Simulation summary

Crystal	Symmetry	Case	Functional	Result
tetragonal Cs₂In₇Sb	No. 115	-	r2SCAN+rVV10	mean atomic volume 32 Å³ per atom
orthorhombic SrLa₂Al₂O₇	No. 63	(010) surface plane	r2SCAN meta-GGA	surface energy per unit area 0.9 J/m^2
tetragonal Mg₃HgTe₄	No. 121	-	r2SCAN meta-GGA	bulk modulus K 38 GPa
monoclinic C₂SO₄F₄	No. 14	-	r2SCAN+rVV10	STH binding energy 0.878 eV; hole polaron level above the VBM 1.85 eV